Calculated properties

SevenNet-0 (machine-learned potential) gives ordered InGa₀.₅Al₀.₅Sb₀.₅As₂.₅ (Cm) ([001] axis strained uniaxially by +3%) an E_strain of 2.860 meV/atom and a uniaxial stress (tension positive) of 1.111 GPa. GGA-PBEsol gives Al₃AsSb₂ (I4̄m2) (under biaxial strain of -3.6% in the (001) plane) an E_strain of 20.85 meV/atom and a mean biaxial stress (tension positive) of -3.577 GPa. r2SCAN meta-GGA predicts that Zn2CdHgS3Se (Pm) (+1.2% biaxial strain in the (001) plane) has an E_strain of 2.053 meV/atom and a mean biaxial stress (tension positive) of 1.173 GPa. DFT-LDA gives scheelite-type CaMoO4 (I41/a) (+2% uniaxial strain along [001], other dimensions held) an E_strain of 2.095 meV/atom and a uniaxial stress (tension positive) of 2.668 GPa. Stillinger-Weber (force field) predicts that Cd2Zn3Se3Te2 (R3m) (-1% biaxial strain in the (11-20) plane) has an E_strain of 1.765 meV/atom and a mean biaxial stress (tension positive) of -1.062 GPa. GGA-PBEsol gives InGa₂P₃ (P3m1) (under biaxial strain of +0.8% in the (0001) plane) an E_strain of 1.197 meV/atom and a mean biaxial stress (tension positive) of 1.296 GPa. GGA-PBEsol predicts that MgZnO2 (P-4m2) (+2% uniaxial strain along [001], other dimensions held) has an E_strain of 1.570 meV/atom and a uniaxial stress (tension positive) of 2.932 GPa. PET-MAD-S 1.6 (machine-learned potential) gives Ag3PS4 (P-43m) (+1% biaxial strain in the (111) plane) an E_strain of 0.965 meV/atom and a mean biaxial stress (tension positive) of 0.712 GPa.